- monoclinic Cu3Al5 (Pm, No. 6): PBEsol DOS within ~0.4 eV of EF 0.315 states/eV per atom
- Ge4Si3C (P3m1), Sn substituting for Ge (site 3 of 4), 1 in 16: r²SCAN DOS within ~0.4 eV of EF 0.103 states/eV per atom
- tetragonal LaAuSb2 (P4/nmm, No. 129): RPBE DOS within ~0.4 eV of EF 0.280 states/eV per atom
- cubic Mg3Ni20B6 (Fm-3m, No. 225), neutral interstitial nickel (Ni_i), 29 atoms/cell: r²SCAN (remark: doubtful) DOS within ~0.4 eV of EF 0.627 states/eV per atom
- orthorhombic Nb2CN (Imm2, No. 44), boron incorporated on the carbon sublattice (B_C), 25% B-doped: LDA DOS within ~0.4 eV of EF 0.603 states/eV per atom
- monoclinic GaAl5As6 (C2/m, No. 12), neutral interstitial arsenic (As_i), 36 atoms/cell: r²SCAN DOS within ~0.4 eV of EF 0.176 states/eV per atom
- In5N2As3 (Cm), Hg substituting for In (site 2 of 5), 1 in 15: PBEsol DOS within ~0.4 eV of EF 0.161 states/eV per atom
- monoclinic TiV3O8 (P2/m, No. 10): r2SCAN+rVV10 DOS within ~0.4 eV of EF 0.398 states/eV per atom, spin polarization P close to the Fermi level 99.69 %, largest on-site spin moment 1.283 μ_B
- rock salt NbC, neutral niobium vacancy (V_Nb), 32 atoms/cell: SCAN DOS within ~0.4 eV of EF 0.332 states/eV per atom
- Fe7Ni (Im-3m), Cu substituting for Ni, 1 in 4: PBE DOS within ~0.4 eV of EF 0.943 states/eV per atom, spin polarization P close to the Fermi level -17.62 %, total spin moment per cell 70.66 μ_B, largest on-site spin moment 2.553 μ_B
- trigonal Si2CGe (P3m1, No. 156), boron incorporated on the carbon sublattice (B_C) (site 2 of 2), 25% B-doped: LDA DOS within ~0.4 eV of EF 0.155 states/eV per atom
- Nb2W2S3Se5 (P3m1): PBE+D3(BJ) (remark: doubtful) DOS within ~0.4 eV of EF 0.369 states/eV per atom